Crystal	Space group	Case	Theory	Remark	Formation energy [eV per atom]
RbKAgAs	P2_1/m	-	HSE06	-	-0.4
WVSTe3	P3m1	FM	rev-vdW-DF2	-	-0.3
Zr3TaAu8	Immm	-	PBEsol	-	-0.5
Pb2Zn2Se3Te	P3m1	-	BEEF-vdW	-	-0.5
Hf2CdC	Cmcm	-	r2SCAN	-	-0.7
silver thioarsenate	Pmn2_1	-	TPSS	doubtful: it includes the strain energy of another functional's geometry	0.0
LiCd2InTe4	I-42m	-	PET-OMAD-S (machine-learned potential)	-	-0.5
Ag2CuSn	P4/mmm	-	PET-OMat-S (machine-learned potential)	-	0.1
C5FeS5	C2/c	-	LDA	-	0.8
Sn4CdSe2Te3	R3m	-	r2SCAN	-	-0.3
magnesium scandium selenide	I-4	-	HSE06	-	-1.6
CuZrP2	P4/nmm	-	PET-OMat-S (machine-learned potential)	-	-0.8
Pb2TiTaO6	P4/mmm	-	r2SCAN	-	-2.5
La4GeTeSe2	I4/mmm	-	PBEsol	-	-1.7
Ta2Mo5	C2/m	-	PBEsol	-	-0.1
HfNbCrN3	C2/m	-	HSE06	not the ground state; doubtful: it includes the strain energy of another functional's geometry	-1.2